compound, symmetry, case, theory, remark, result
"rearranged form of bare monoclinic HfO2(001), then modified (added HCl: 0.9 per nm²)", -, "recoil ejection of Hf from the surface, kick along the outward normal to the Hf atom, which has 5 Hf-O and 1 Hf-Cl bonds to the surface and lies 1.97 Å below the highest atom, 1.06 nm² cell at 0 K, one trajectory after a recoil of 17.58 eV, the departing fragment being the kicked atoms with any ligands that hung on them, less any that have broken away", r²SCAN molecular dynamics, "may be off, as the trajectory didn't conserve energy well", height gained by the departing fragment at t = 11.8 fs 0.51 Å; height gained by the departing fragment at t = 25.3 fs 1.04 Å; height gained by the departing fragment at t = 38.8 fs 1.53 Å; height gained by the departing fragment at t = 53.8 fs 2.03 Å; height gained by the departing fragment at t = 68.8 fs 2.50 Å; height gained by the departing fragment at t = 88.3 fs 3.01 Å
AlN (aluminum nitride), -, "V_N–Mg_Al, charge -1, spin 1/2, about Cs symmetry, nucleus: N with 3 Al at 1.85 Å and 1 Mg at 2.07 Å, 4.87 Å from the atom with the most spin", DD-PBE0 on HSE06 geometries, -, isotropic ¹⁴N hfcc 3.65 MHz; axial part b of the ¹⁴N hyperfine interaction (A∥ = a_iso + 2b) 0.33 MHz; e²Qq/h (¹⁴N) -0.45 MHz; site spin magnetisation (Voronoi-cell integration) 0.007 electrons
non-crystalline In-Ga oxide of metal composition In:Ga = 3:1, -, "O atom (bonded to 2 In and 1 Ga at 1.85 to 2.24 Å), pristine structure from quench run 5", r²SCAN, such values missed their lab check; a learned potential made the glass, ¹⁷O NMR quadrupolar coupling parameter C_Q 4.97 MHz; electric-field-gradient (EFG) asymmetry η 0.49
Ru(10-10) with 1.1 Cl per nm² on its terrace, -, "etch step *RuO3 + *Cl → RuO3Cl(g) (the Ru is an adatom, and takes Cl from the terrace), 0.92 nm² cell", transition-state theory on rev-vdW-DF2//r²SCAN+rVV10, not checked against measurements; its electronic state is in doubt; r2SCAN+rVV10's magnetism here may be an artefact; the products lie above the transition state; the saddle may be that of another motion, log10 of the rate coefficient for barrier crossing in s⁻¹ at 25 °C 3.7; log10 of the rate coefficient for barrier crossing in s⁻¹ at 250 °C 7.6; log10 of the rate coefficient for barrier crossing in s⁻¹ at 600 °C 9.6
amorphous In-Ga-Zn oxide (In:Ga:Zn = 2:1:1), -, "Ga atom (with a share of the trapped electrons; neighbours O at 1.88, 1.91 and 2.06 Å; nearest metal In at 2.65 Å; 1.59 Å from the defect) at an O vacancy with one H 2.9 Å away (charge -1; as H on metal; the missing O was bonded to 2 In, 1 Ga and 1 Zn; the metals nearest to the vacant site are Ga at 1.6 Å, In at 1.9 Å, Zn at 2.3 Å, In at 2.3 Å and Zn at 3.0 Å)", HSE06 ΔSCF on r²SCAN geometries, "not checked against measurements; a learned potential made the glass; it may ionize in a larger cell; metals trap two of the electrons, and in HSE06 such forms are almost never as stable as charge +1; without the cell's charged background, about 0.2 eV higher per unit of positive charge", ΔE_B(Ga 2p) with respect to the pristine-film Ga average -0.43 eV
"GaMe3 adsorbed on bare tetragonal W2N(001), of the β-Mo2N type", -, "adsorbed as the whole molecule, 0.68 per square nanometre", r²SCAN+rVV10, "this method missed its lab check; the surface is metastable, as it has a lower form; at best metastable, as a reacted form is lower in r2SCAN+rVV10", adsorption energy E_ads (negative = exothermic) -1.58 eV
beta-silicon nitride, "P6₃/m, No. 176", "Ge_Si–C_Si, overall spin moment 1 μB when the defect charge is +1, 0 μB when it is 0, metastable arrangement when it is 0", r²SCAN, this method missed its lab check, (+1/0) level relative to the valence band maximum 0.14 eV; (+1/0) level's depth below the conduction band minimum 4.85 eV
conversion of [TiO(C₆H₄O₂)(OH)₂]²⁻ and C₆H₆O₂ to [Ti(C₆H₄O₂)₂(OH)₂]²⁻ and H₂O in the aqueous phase, -, "ligand, in any protonation state: catecholate", ωB97M-V/SMD//B3LYP-D4 with 12 explicit outer waters, "not checked against measurements, and ωB97M-V/SMD's mean absolute error on binding constants is 2.5 log units", logarithm of the equilibrium constant (log_10 K) at 25 °C 10.8; ΔG°_rxn(25 °C) -61.6 kJ/mol
hydroxylated (101) face of α-cristobalite SiO₂ with 4.9 OH nm⁻² present as single silanols, -, "band of the Si-O stretch of OH bonded to Si (mixed with the motion of the slab's own bonds; bend of OH bonded to Si; the higher in wavenumber of 2 such; 6 modes per cell) at the reacting site before the step O-MoOCl3* + H2O → O-MoOCl2(OH)* + HCl (earlier: MoOCl4 binds at O-H and loses Cl as HCl), 1.6 nm² surface cell", PBEsol, "not checked against measurements; rough, from few k-points", IR intensity per cell summed over both in-plane directions 530 km/mol
theta-Al2O3, C2/m, "F on O's site next to Mg on Al's site, charge +1, spin 1/2, on the O site with 3 Al at a mean 1.83 Å and the Al site with 6 O at a mean 1.93 Å, about C1 symmetry, nucleus: O with 2 Al at 1.83 to 1.98 Å and 1 Mg at 2.10 Å, with the most spin", HSE06, "HSE06, which gave the structure, may spread the hole too far", ¹⁷O hyperfine coupling (A_xx + A_yy + A_zz)/3 -50.9 MHz; ¹⁷O anisotropic HFCC A_aniso (A∥ = A_iso + 2A_aniso) -121 MHz; C_Q(¹⁷O) -13.7 MHz; EFG asymmetry (V_xx − V_yy)/V_zz 0.30; site spin magnetisation (Voronoi-cell integration) 0.801 electrons; atomic s spin population ρ_s (PAW sphere) 0.012 electrons
the aqueous cleavage of the Si-Si bond of SiH2(SiH3)-SiH3 (a cluster model of silicon) by HF2⁻, -, "no further explicit waters, etchant at 1 mol/L, associative path", ωB97M-V/SMD//B3LYP-D4, "this method missed its lab check; in ωB97M-V/SMD it lies below a neighboring minimum, so is no barrier from that side; with so few waters the separated reactants lie too high, so the etchant seems too reactive", "relative Gibbs energy of TS2 (Si-Si cleavage, 25 °C, separated reactants = 0) 72.6 kJ/mol; relative Gibbs energy of the third transition state (hydrogen transfer, 25 °C, separated reactants = 0) 70.8 kJ/mol"
amorphous Ga-Zn oxide (Ga:Zn = 1:2), -, "Ga atom (bonded to 5 O at 1.81 to 2.21 Å), defect-free, quenched sample 7", r²SCAN, such values missed their lab check; a learned potential made the glass, ⁷¹Ga quadrupole coupling C_Q (eQV_zz/h) 24.1 MHz; electric-field-gradient (EFG) asymmetry η 0.22
"(2×1) Si(100) with F on every dimer atom, one each", -, "etch step (*Ge)2(*SiF)SiF + F(g) → Si-F-Si, with the radical bridging the two atoms whose bond has parted (F• breaking the Si-Si dimer bond; Ge in place of two of the site's Si neighbours), 1.18 nm² supercell", rev-vdW-DF2//r²SCAN+rVV10, not checked against measurements; the product isn't quite the equation's, "lowest reaction energy found among the sites, separated reactants to product -4.13 eV"
otherwise H-covered diamond(111), -, "reaction NH3(g) → NH2* + H* (dissociative adsorption) at two neighbouring top atoms (bare C and bare C), 0.88 nm² cell", ωB97M-V//r²SCAN+rVV10, not checked against measurements; a structure isn't fully relaxed; its electronic state is in doubt, "adsorption energy before reaction, E(adsorbed) − E(separated) -0.24 eV; ΔE_rxn from the separated reactants to the product -3.72 eV"
lone Cr adatom at a square-microfaceted A step on Co(0001), -, -, transition-state theory on RPBE, the same calculation in r2SCAN+rVV10 missed its lab check on barriers; functionals disagree on its spin, terrace site-to-site jump frequency per path at 25 °C 5.4e+10 s⁻¹
V_O + N near the interface of a-HfO₂ on a-In₃GaZn₂O₈, -, at a depth of 0.1 Å in amorphous HfO₂ from interface 1, TASK, one site in one model; shallow levels aren't counted; includes a wider rearrangement of the stack; a more oxidized form may be more stable, "q(E_F = E_VBM), a-In₃GaZn₂O₈ 5 e"